With r2SCAN meta-GGA, we obtain for MgMo2Ir3 (P4/mmm) a modulus of rigidity (G) of 138 GPa, a Young's modulus (Y) of 347 GPa, a Poisson coefficient of 0.26, a ρ of 14.8 g cm⁻³, a bulk modulus (K) of 237 GPa and a universal anisotropy index (5G_V/G_R + K_V/K_R − 6) of 0.64.